| crystal | symmetry | case | functional | theoretical bandgap energy [eV] |
|---|---|---|---|---|
| B20 PdAl | - | - | DFT-PBEsol | 0.00 |
| Na<sub>2</sub>ThAs<sub>2</sub> | P-3m1, No. 164 | (10-11)-oriented surface, film thickness 6.9 Å | HISS | 0.88 |